cubic ScFe4Au (#216) was studied in r²SCAN (remark: without LO-TO splitting), where its highest-frequency Γ mode without LO–TO splitting equals 343 cm⁻¹.
Within GFN1-xTB (tight binding), SnSi5 (Imm2) is found to have an average volume per atom of 23.3 Å³/atom.